Simulation summary

1. AsTeS3 in P21/c: r2SCAN+rVV10 shifted to the HSE06 gap RI at 589 nm (along b) 3.07, RI at 589 nm (27° from the c axis) 3.24, n (λ = 589 nm, E at 29° to a) 5.30
2. KAg2Br3 in Pmmn: r2SCAN+rVV10 number of electrons in occupied 3p states per K atom 6.0, mean energy of the filled potassium 3p states measured from the valence band edge -13.05 eV, number of electrons in occupied 4d states per Ag atom 9.9, mean energy of the filled silver 4d states measured from the valence band edge -2.41 eV, number of electrons in occupied 4p states per Br atom 5.6, mean energy of the filled bromine 4p states measured from the valence band edge -2.61 eV
3. LaAg12 in I4/mmm: r²SCAN C_abs/V of a small sphere in water (400–700 nm) 34 μm²/μm³, C_abs/V of a small sphere in water (700–1350 nm) 2.6 μm²/μm³
4. monoclinic AlZn2Ca2 in C2/m: r²SCAN ΔEf -0.3 eV/atom
5. KFeB4O6F3 in P21/c: r2SCAN+U average spin moment per Fe atom including induced moments 4 μ_B
6. Cs2SrCo3F12 in C2/m: r2SCAN+U ΔEf -2.8 eV/atom
7. monoclinic Li2RbIBr2 in P21/m: r2SCAN+rVV10 magnitude of the Li quadrupole coupling constant 0.094 MHz, max. NQR freq. (Li) 0.052 MHz, principal component of the electric field gradient at the iodine site -1.67 ×10²¹ V/m², η of the EFG at I 0.95, magnitude of the I quadrupole coupling constant 27.7 MHz, max. NQR freq. (I) 7.39 MHz
8. tetragonal AlK2F5 in P4/mmm: r2SCAN shifted to the HSE06 gap direct absorption onset at α = 1 μm⁻¹ 9.19 eV, calculated onset–gap separation (E_onset − E_gap) 0.53 eV, direct absorption onset at α = 10 μm⁻¹ 10.67 eV, direct contribution to the absorption coefficient at 589 nm 0.00 per μm, maximum theoretical PV efficiency for a 0.5-micrometer-thick absorber (direct absorption only) 0.0 %